First-principles data

Crystal; Case; Theory; Remark; Initial-state part of the Pt 4f7/2 shift (relative to Pt bonded to 8 C in gaseous Pt(MeCp)Me3) [eV]
Si(100)-p(2×2) (clean, buckled dimers); Pt atom (bonded to 4 C, and to Si of the surface) of intact adsorbed Pt(MeCp)Me3, coverage 0.85 per nm²; r2SCAN ΔSCF on r2SCAN+rVV10 geometries; "not checked against measurements; partly dissociated, with a bond stretched by over 18%; at best metastable, as a reacted form is lower; less sure for a transition metal in a compound"; 1.31